Calculated properties

| Compound | Space group | Case | Method | Remark | Result |
|---|---|---|---|---|---|
| free-standing (100)-oriented anatase TiO₂ film (I41/amd, 6 cation layers thick) | - | clean surface | r²SCAN+rVV10 | not checked against measurements; the k-mesh can miss a band edge | mean ionization potential (IP) of the top and bottom surfaces 7.42 eV; average electron affinity (EA) of the top and bottom surfaces 4.74 eV; calculated energy gap (counting any surface states) 2.7 eV |
| Cl substituting for Mo at the (112)[1-10] symmetric tilt grain boundary in C11b MoSi2 | - | 4.89 solute atoms per nm² | r2SCAN | the solute changed the boundary's structure | closest Cl-Si approach 2.16 angstrom; closest Cl-Mo approach 2.56 angstrom; Bader charge of the Cl solute -0.80 e; Δδ_n (normal expansion, relative to clean GB) 0.99 angstrom |
| gaseous ZrCl3(Me-amd)⁺ | - | doublet, cation of: trichloro(N,N'-dimethylacetamidinato)zirconium | ωB97X-D3(BJ) | - | zero-point energy 3.661 eV |
| monoclinic indium gallium zinc oxide (InGaZnO₄) | No. 10 | vanadium atom occupying a Ga lattice site, ordered cation arrangement, net magnetization 1 μB (q = +1), 2 μB (q = 0) | r2SCAN | one charge would lose its carrier to a band; such values missed their lab check | reorganization energy in charge state +1, from the optimized geometry of charge state 0 1.03 eV; Huang–Rhys factor in charge state +1, starting from the geometry of charge state 0 29; ħΩ (charge +1, +1/0 configuration coordinate) 30 meV; ħΩ (charge 0, +1/0 configuration coordinate) 29 meV; 0 K emission peak width (FWHM) for capture of a VBM hole by the 0 charge state 0.42 eV |
| gaseous Si(CH2SiMe3)Cl3⁻ | - | doublet, anion of: trichloro(trimethylsilylmethyl)silane | ωB97X-D3(BJ) | - | Hirshfeld charge of the central Si atom 0.18 e; Hirshfeld charge on the trimethylsilylmethyl ligand -0.29 e; minimum Hirshfeld atomic charge q(Cl) -0.32 e; most positive Cl net atomic charge by Hirshfeld partitioning -0.24 e; Hirshfeld spin population on the central Si atom 0.54; Hirshfeld spin population on the trimethylsilylmethyl ligand 0.06 |
| isolated neutral Mg–Te atom pair | - | lowest-lying state found, classical elastic scattering, repulsive part of the interaction, Mg initially at rest, vs. Te lab kinetic energy | scalar-relativistic r²SCAN | not checked against measurements; the basis may hold a barely bound electron too tightly | S_n(E = 18750 eV) 2740 eV Å² |
| aqueous oxidation of the Si-H bond of SiH(SiH3)2-H (a cluster model of silicon) by H2O2 with F⁻ | - | 3 additional explicit water molecules, 1 M preassociated etchant, stepwise oxidation | DLPNO-CCSD(T)/CBS//B3LYP-D4 plus ωB97M-V/SMD solvation | this method missed its lab check | Gibbs energy change ΔG for forming the prereaction complex from the separated reactants at 25 °C 24.5 kJ mol⁻¹; ΔG of TS1 for Si-F bond formation at 25 °C with respect to the separate reactants 70.7 kJ mol⁻¹; ΔG(separated reactants → intermediate adduct) at 25 °C 61.2 kJ mol⁻¹; relative Gibbs energy of TS2 at 25 °C (forming H-O, breaking Si-H and O-O, transferring H, separated reactants = 0) 120.1 kJ mol⁻¹; relative Gibbs energy of the post-reaction complex (25 °C, separated reactants as zero) -395.9 kJ mol⁻¹ |
| a free-standing (100) film of 6 cation layers cut from monoclinic (P21/c) ZrO2 | - | with 1 HF taken up on each face per 28 Å² cell | r²SCAN+rVV10 | not checked against measurements; sensitive to the arrangement of H | absolute vacuum-level difference between the two surfaces 0.00 eV; Δ(E_vac − E_VBM) relative to the bare film (bulk VBM, mean of the two faces) 0.45 eV |
| amorphous mixed oxide of indium, gallium and zinc in the atomic proportions 2:3:1 | - | O atom (bonded to 3 In at 2.05 to 2.21 Å), melt-quench model no. 1, without defects | LAK on r²SCAN geometries | such values missed their lab check; a learned potential made the glass | C_Q (e²qQ/h) of ¹⁷O 4.93 MHz |
| an isolated pair of neutral F and Ca atoms | - | lowest electronic state found, head-on collision, by centre-of-mass energy | scalar-relativistic r²SCAN | not checked against measurements | minimum internuclear distance at a collision energy of 1000 eV 0.3715 angstrom; minimum internuclear distance at a collision energy of 3000 eV 0.2277 angstrom |
| germanium (Ge) | - | Al at a substitutional site (Al_Ge), -1 charge state, 1 × 10²⁰ defects per cm³, excluding phonon scattering by free carriers | r²SCAN + T-matrix and Boltzmann transport | this method missed its lab check on dopants that give free carriers | lattice thermal conductivity κ_L at 200 K 76.1 W/m-K; lattice thermal conductivity κ_L at 400 K 38.6 W/m-K; lattice thermal conductivity κ_L at 600 K 25.6 W/m-K |
| w-Al₀.₇₅Sc₀.₂₅N:Gd with Gd at 8.33% of cation sites | - | cell relaxed to zero stress, single Al₃₂Sc₁₂Gd₄N₄₈ SQS, lowest-energy polarization inversion path found with no imposed uniformity, 48 f.u. | PBEsol | not checked against measurements | ΔE_sw (switching barrier) 61.1 meV per formula unit |
| N₂* on Al-terminated Al₃Ti(110) | - | - | rev-vdW-DF2 | this method missed its lab check | E_ad (negative = bound) -0.74 eV; formation energy ΔE_f with respect to gaseous NH₃ and H₂ 0.95 eV |
| 4H-SiC(000-1) with bilayer steps and an adsorbed H layer | - | reaction SiH2(g) + H* → SiH3* (insertion in a surface bond) at a surface Si atom at a step's edge, 2.62 nm² surface cell | transition-state theory on ωB97M-V//r²SCAN+rVV10 with a CCSD(T) cluster correction | not checked against measurements | log10(k/s⁻¹) from the adsorbed state at 1100 °C 11.6; log10(k/s⁻¹) from the adsorbed state at 1350 °C 11.7; log10(k/s⁻¹) from the adsorbed state at 1600 °C 11.8 |
| adsorbed OSiO on the Al-terminated γ-TiAl(110) surface | - | - | r²SCAN+rVV10//rev-vdW-DF2 | the same calculation in rev-vdW-DF2 missed its lab check; the slab's lower magnetic state isn't used | E_form (ref. H₂O(g), SiH₄(g), H₂(g)) -3.25 eV |
| amorphous mixed oxide of indium, gallium and zinc in the atomic proportions 2:1:2 | - | O atom (bonded to 1 In and 2 Zn; to 2 In and 1 Zn without the defect; 2.83 Å from the defect) at an O vacancy holding two H (charge 0; as two H on metals; the missing O was bonded to 1 In, 1 Ga and 2 Zn; nearest metals Zn at 2.0 Å, Zn at 2.0 Å, Ga at 2.5 Å, In at 2.8 Å and Zn at 3.1 Å) | LAK on r²SCAN geometries | such values missed their lab check; a learned potential made the glass; includes a lasting rearrangement of the glass | C_Q (e²qQ/h) of ¹⁷O 3.34 MHz |
| isolated neutral As–Cd atom pair | - | lowest potential curve found, separated-atom asymptote set to zero | scalar-relativistic Hartree-Fock | not checked against measurements | interaction energy at a separation of 0.7 Å 759.6 eV; interaction energy at a separation of 0.8 Å 472.2 eV; interaction energy at a separation of 0.9 Å 295.1 eV; interaction energy at a separation of 1 Å 182.6 eV; interaction energy at a separation of 1.1 Å 114.5 eV; interaction energy at a separation of 1.2 Å 73.48 eV |
| pristine tungsten (100) surface | - | one impact of a neutral 25 eV He atom, incident along the normal, on a line that passes 0.35 Å from W 1.5 Å below the top and 1.87 Å from W 3.1 Å below the top, slab at 0 K, at the moment of the greatest force on the projectile | r²SCAN+rVV10 on r²SCAN geometries | not checked against measurements; one trajectory, not a mean | potential energy V (zero for the slab at rest with the projectile far away) 21.61 eV |
| Ir | Fm-3m | N trapped at a vacancy | PBEsol on rescaled r²SCAN geometries | not checked against measurements | base-10 logarithm of the number of vacancies per host atom needed to bind half of the nitrogen atoms at 100 °C -14.7; base-10 logarithm of the number of vacancies per host atom needed to bind half of the nitrogen atoms at 400 °C -8.6; base-10 logarithm of the number of vacancies per host atom needed to bind half of the nitrogen atoms at 800 °C -5.8 |
| gas-phase reaction AuMe3(thf) → AuMe3 + THF | - | thf: tetrahydrofuran | a collision-limit estimate on r²SCAN-D4//PBE0-D3(BJ) | not checked against measurements | log₁₀ of the upper-bound high-pressure-limit rate coefficient in s⁻¹ at 200 °C 9.8; log₁₀ of the upper-bound high-pressure-limit rate coefficient in s⁻¹ at 300 °C 11.4; log₁₀ of the upper-bound high-pressure-limit rate coefficient in s⁻¹ at 400 °C 12.4 |
| cubic cadmium(II) telluride (CdTe) | No. 216 | γ-line for a rigid shift of 1/6[11-2] on the (111) plane, glide set, on the plane adjacent to a pre-existing intrinsic stacking fault, as in twinning | PBEsol on r²SCAN geometries | not checked against measurements | unstable stacking fault energy γ_usf relative to the perfect crystal, relaxed only along the fault normal 546 mJ/m²; generalised planar fault energy at full slip, measured from the fault-free crystal, with relaxation restricted to the normal direction 14.2 mJ/m² |
| Ga single atom on pristine 1T-phase HfS₂ monolayer, free-standing | - | - | r²SCAN+rVV10 | not checked against measurements; may not be converged | activation energy for penetration of the sheet from the site where it lands 4.31 eV |
| the aqueous equilibrium C5H6N⁺ ⇌ C5H5N + H⁺ | - | ligand, in any protonation state: pyridine | PBE0-D3(BJ)/SMD//B3LYP-D4 with 12 explicit outer waters | the method's mean absolute error on like measurements is 1.6 log units | −log₁₀ K_a (T = 25 °C) 4.4 |
| Pca2₁ Hf₀.₅Zr₀.₅O₂ with an uncompensated oxygen-vacancy concentration of 3.12% of the O sublattice | - | (111)-oriented film at 0% biaxial strain, single Hf₁₆Zr₁₆O₆₂ special quasirandom structure | r2SCAN | not checked against measurements | mean static relative permittivity at constant strain 23.6; film k value (static, out-of-plane, fixed strain) 23.6; mean optical dielectric constant 5.27; ε_a at fixed strain (static, long axis) 20.8; ε_22^S (static) 25.6; static dielectric constant along the polar c axis at fixed strain 24.3 |